Rb3PSe4 (I-43m, cubic) by vdW-DF2 → volume 36.8 Å³/atom